[r2SCAN+rVV10] hydroxylated monoclinic ZrO2(-111), with 4.5 bridging OH per nm², O atom (in C5HF6O2; bonded to C, and to Zr of the surface; one of 2 alike) of reacted hexafluoroacetylacetone (enol) (split into C5HF6O2 (on Zr) and H (on O)), coverage 0.75 per nm² (remark: other products may be lower): bond length O-C = 1.24 Å, bond length O-Zr (to the surface) = 2.39 Å, height above the adsorbate-free surface's top heavy atom = 0.8 Å
[r2SCAN+rVV10] OH-terminated amorphous HfO₂ (6.7 OH nm⁻²), O atom (bonded to C, and to 2 Hf of the surface) of intact adsorbed acetone, 0.84 nm⁻² coverage (remark: one small patch, and a learned potential made the glass; a bond of the surface opens): bond length O-C = 1.40 Å, shortest bond length O-Hf (to the surface) = 2.15 Å, longest bond length O-Hf (to the surface) = 2.27 Å, height above the adsorbate-free surface's top heavy atom = -1.8 Å
[r2SCAN+rVV10] bare Rh(111), O atom (in C10H10Co2O4; bonded to C, and to Rh of the surface) of reacted dicobalt hexacarbonyl tert-butylacetylene (split into C10H10Co2O4 (on Rh) and 2 × CO (on Rh)), coverage 1.01 per nm² (remark: other products may be lower): bond length O-C = 1.22 Å, bond length O-Rh (to the surface) = 2.22 Å, height above the adsorbate-free surface's top heavy atom = 2.2 Å
[r2SCAN+rVV10] p(2×2)-O/Ir(111) (0.25 ML, fcc hollow), O atom (in C3H5O; bonded to C, and to Ir of the surface) of reacted EtCOOH (split into C3H5O (on Ir and O) and OH (on Ir)), 0.98 nm⁻² coverage (remark: other products may be lower): bond length O-C = 1.27 Å, bond length O-Ir (to the surface) = 2.06 Å, height above the adsorbate-free surface's top heavy atom = 0.8 Å